Calculated properties

| Crystal | Space group | Functional | Difference between the lowest direct and fundamental band gaps (E_dir − Eg) in DD-r2SCANH [eV] |
|---|---|---|---|
| Sr6SnO8 | Fm-3m | DD-r2SCANH with spin-orbit coupling | 0.06 |
| orthorhombic Ba2SiO4 | Pnma | DD-r2SCANH with spin-orbit coupling | 0.00 |
| CuCd2GaS4 | I-42m | DD-r2SCANH with spin-orbit coupling | 0.00 |
| Ag2BeGeS4 | I-4 | DD-r2SCANH with spin-orbit coupling | 0.00 |
| MgSbF5 | C2/c | DD-r2SCANH with spin-orbit coupling | 0.03 |
| Na2Sn(SeO4)2 | R-3m | DD-r2SCANH with spin-orbit coupling | 0.59 |
| Cu2ZnSiTe2Se2 | Fmm2 | DD-r2SCANH with spin-orbit coupling | 0.15 |
| Zn2InGaO5 | P63/mmc | DD-r2SCANH with spin-orbit coupling | 0.00 |
| RuGa2 | Fddd | DD-r2SCANH with spin-orbit coupling | 0.88 |
| KAgZrS3 | P21/m | DD-r2SCANH with spin-orbit coupling | 0.11 |
| AgCuS | Cmcm | DD-r2SCANH with spin-orbit coupling | 0.00 |
| Cu2ZnSiTe4 | I-4 | DD-r2SCANH with spin-orbit coupling | 0.20 |